HSE06 ΔSCF on r²SCAN+rVV10 geometries run on OH-terminated α-cristobalite SiO₂(101) bearing 4.9 single Si–OH groups per square nanometer, C atom (in C5H12CuNO; bonded to 3 H and N; 2.8 Å above the adsorbate-free surface's top heavy atom) of the adsorbed product of the step O-H* + Cu(dmap)2 → O-Cu(dmap)* + Hdmap (dmap = 1-dimethylamino-2-propoxo), at a coverage of 0.61/nm² (remark: its lab check passed, but had no case like this; the product may have lower forms) finished: EB(C 1s) (adsorbate-free surface E_vac = 0, calibrated to one experimental line) = 292.29 eV
HSE06 ΔSCF on r²SCAN+rVV10 geometries run on hydroxylated α-Al2O3(0001), with 5.1 terminal OH and 5.1 bridging OH per nm², C atom (in C9H24HfN3; bonded to 2 H, N and C; one of 3 alike) of the adsorbed product of the step O-H* + Hf(NEtMe)4 → O-Hf(NEtMe)3* + HNEtMe, coverage 0.73 per nm² (remark: its lab check passed, but had no case like this; the product may have lower forms) finished: EB(C 1s) (adsorbate-free surface E_vac = 0, calibrated to one experimental line) = 290.47 eV